Task: estimate the DFT-r2SCAN result for YPdZn (P-62m).
Answer: ρph(300 K) along the best-conducting direction (r2SCAN, SOC-corrected where applicable) 37.74 uOhm cm

Task: estimate the DFT-r2SCAN result for Sc5N4 (R-3m).
Answer: ρph(300 K) along the best-conducting direction (r2SCAN, SOC-corrected where applicable) 26.94 uOhm cm